{"formula": "C40 NbSi2", "sg": "P6222", "case": "dilute B solute on Si's site", "xc": "r²SCAN", "remark": "with a chemical potential of -0.3 eV for the replaced atom", "heat of solution from its element [eV]": 1.36}
{"formula": "L12 FeNi₃", "case": "dilute Ba solute", "xc": "r²SCAN", "remark": "it replaces Fe; with a chemical potential of -0.51 eV for the replaced atom", "heat of solution from its element [eV]": 4.50}
{"formula": "orthorhombic Zr₃CuO", "sg": "Cmcm", "case": "dilute Co solute", "xc": "r²SCAN", "remark": "it replaces Cu; with a chemical potential of -0.34 eV for the replaced atom", "heat of solution from its element [eV]": -0.58}
{"formula": "tetragonal Co₂B (dicobalt boride)", "sg": "I4/mcm", "case": "dilute W solute", "xc": "r²SCAN", "remark": "it replaces Co; with a chemical potential of 0.0 eV for the replaced atom", "heat of solution from its element [eV]": 0.80}
{"formula": "L10 iron platinum", "case": "dilute Ta solute", "xc": "r²SCAN", "remark": "it replaces Fe; with a chemical potential of -0.43 eV for the replaced atom", "heat of solution from its element [eV]": -1.53}
{"formula": "D8m pentamolybdenum trisilicide", "case": "dilute Zn solute", "xc": "r²SCAN", "remark": "it replaces Si; with a chemical potential of -0.75 eV for the replaced atom", "heat of solution from its element [eV]": 0.35}
{"formula": "kagome Fe₃Sn₂", "case": "dilute Si solute", "xc": "r²SCAN", "remark": "it replaces Sn; with a chemical potential of 0.0 eV for the replaced atom", "heat of solution from its element [eV]": -0.40}
{"formula": "hexagonal MnPtGa", "case": "dilute Al solute", "xc": "r²SCAN", "remark": "it replaces Ga; with a chemical potential of -0.45 eV for the replaced atom", "heat of solution from its element [eV]": -0.98}
{"formula": "orthorhombic LuPt₂Si", "sg": "Pnma", "case": "dilute Mn solute", "xc": "r²SCAN", "remark": "it replaces Lu; with a chemical potential of -2.64 eV for the replaced atom", "heat of solution from its element [eV]": -0.33}
{"formula": "tetragonal TaSiAs", "sg": "P4/nmm", "case": "dilute Hf solute", "xc": "r²SCAN", "remark": "it replaces Ta; with a chemical potential of -1.39 eV for the replaced atom", "heat of solution from its element [eV]": -2.03}
{"formula": "Zr3Zn3N", "sg": "Fd-3m", "case": "dilute Si solute", "xc": "r²SCAN", "remark": "it replaces Zn; with a chemical potential of -0.44 eV for the replaced atom", "heat of solution from its element [eV]": -0.93}
{"formula": "tetragonal NbP (niobium phosphide)", "sg": "I4₁md", "case": "dilute Ge solute", "xc": "r²SCAN", "remark": "it replaces P; with a chemical potential of -1.6 eV for the replaced atom", "heat of solution from its element [eV]": 0.34}